Computed values

| Formula | Space group | Theory | C44 [GPa] | Voigt-Reuss-Hill Poisson ratio ν_VRH | Polycrystalline longitudinal elastic wave velocity vl [km/s] | vt (polycrystal) [km/s] | Debye temperature derived from elastic moduli [K] |
|---|---|---|---|---|---|---|---|
| VPt4 | I4/m | PET-OMat-S (machine-learned potential) | 118.8 | 0.343 | 4.326 | 2.115 | 286.5 |